Simulation summary

| crystal | symmetry | system | functional | formation enthalpy [eV] |
|---|---|---|---|---|
| stannite Cu2HgSnSe4 | I-42m | neutral Se vacancy, Se-rich | DFT-r2SCAN | 1.6 |
| CoTi2S4 | C2/m | neutral S vacancy, site 4i at 0.38 0 0.71, S-rich | DFT-r2SCAN | 3.3 |
| intermetallic Cu2TiAl | Fm-3m, No. 225 | neutral vacant titanium site (Va_Ti), Ti-rich conditions | DFT-r2SCAN | 1.4 |
| Nb2PS10 | P21212 | neutral S vacancy, site 4c at 0.2 0.39 0.42, S-rich | r²SCAN+rVV10 | 0.8 |
| intermetallic CaYPd4Al2 | P-6m2, No. 187 | neutral vacant yttrium site (Va_Y), Y-rich conditions | DFT-r2SCAN | 3.8 |
| Sr11Mg2Si10 (strontium magnesium silicide) | C2/m, No. 12 | neutral vacant magnesium site (Va_Mg), Mg-rich conditions | DFT-r2SCAN | 1.6 |
| FeAsO4 | P-1, No. 2 | neutral vacant arsenic site (Va_As), As-rich conditions | r²SCAN+U | 8.5 |
| ilmenite-type ZnSnO3 | - | neutral vacant oxygen site (Va_O), O-rich conditions | DFT-r2SCAN | 4.1 |
| La3Rh4Ge4 | Immm | neutral La vacancy, site 4j at 0.5 0 0.36, La-rich | DFT-r2SCAN | 4.4 |
| Zr2Te3 | R-3 | neutral Zr vacancy, site 3a at 0 0 0, Zr-rich | r²SCAN+rVV10 | 1.1 |
| HoCuSb2 (holmium copper antimonide) | P4/nmm, No. 129 | neutral vacant copper site (Va_Cu), Cu-rich conditions | DFT-r2SCAN | 0.2 |
| intermetallic SrPtIn2 | Cmcm, No. 63 | neutral vacant platinum site (Va_Pt), Pt-rich conditions | DFT-r2SCAN | 2.2 |